DFT results

With DD-PBE0 on HSE06 geometries, we obtain for the aluminum-aluminum pair (Al_Y–Al_Y) in cubic Y2O3 (charge +1, spin 1/2, on the Y site with 6 O at a mean 2.28 Å and the Y site with 6 O at a mean 2.28 Å, about C1 symmetry, nucleus: Y with 6 O at 2.24 to 2.34 Å, 3.83 Å from the atom with the most spin) (remark: a lower, rearranged state exists; the isotropic part lacks core polarization) an isotropic HFCC of ⁸⁹Y of 0.98 MHz and a ⁸⁹Y dipolar hyperfine coupling constant T (A∥ = A_iso + 2T) of 0.03 MHz.
With DD-PBE0 on HSE06 geometries, we obtain for the yttrium-hydrogen pair (Y_Zr–H_i) in monoclinic ZrO2 (space group P21/c) (charge -1, spin 1/2, about C1 symmetry, nucleus: Y with 7 O at 2.16 to 2.36 Å, part of the defect, 4.25 Å from the atom with the most spin) (remark: hardly checked against measurements for such a metal; this charge is never the stable one; the isotropic part lacks core polarization) an isotropic HFCC of ⁸⁹Y of -0.06 MHz and a ⁸⁹Y dipolar hyperfine coupling constant T (A∥ = A_iso + 2T) of -0.03 MHz.